Computed values

DFT-PBEsol predicts that Zn5Te3Se2 (#5) (remark: doubtful) has a low-frequency dielectric constant of 11.3.

DFT-PBEsol predicts that MgBe3Po4 (P-43m) (remark: doubtful) has a low-frequency dielectric constant of 10.9.

DFT-PBEsol predicts that HfGeN2O (#9) has a low-frequency dielectric constant of 7.5.

DFT-PBEsol gives NaAlSnPbO6 (#146) (remark: doubtful) a low-frequency dielectric constant of 12.7.

DFT-PBEsol predicts that ScInN2 (P3m1) (remark: doubtful) has a low-frequency dielectric constant of 13.9.

DFT-PBEsol predicts that Li2AlGaTe4 (I-4) has a low-frequency dielectric constant of 9.2.

DFT-PBEsol gives GaAl4Sb5 (#119) (remark: doubtful) a low-frequency dielectric constant of 14.6.

r2SCAN+D3(BJ) gives Sr2ZnO3 (#15) a low-frequency dielectric constant of 14.7.

DFT-PBEsol gives Zn2TeSe (Pmc21) (remark: doubtful) a low-frequency dielectric constant of 10.8.

DFT-PBEsol predicts that RbK2ReO4 (#82) has a low-frequency dielectric constant of 8.2.

DFT-PBEsol gives aluminum arsenide a low-frequency dielectric constant of 11.5. As measured, it has a static permittivity of 10.06 (zincblende).

DFT-PBEsol gives BeCd3Te2Se2 (#35) (remark: doubtful) a low-frequency dielectric constant of 11.3.

DFT-PBEsol gives Hf5Zr3N8O4 (#44) (remark: doubtful: it relaxed to a cell whose proportions differ from the given one's by over 8%) a low-frequency dielectric constant of 13.7.

DFT-PBEsol predicts that Ca2Pd2TeSeO12 (#5) has a low-frequency dielectric constant of 10.8.

DFT-PBEsol predicts that Ca4ZnCdN4 (#65) (remark: doubtful) has a low-frequency dielectric constant of 16.3.

DFT-PBEsol predicts that RbK2NbO4 (#121) has a low-frequency dielectric constant of 6.2.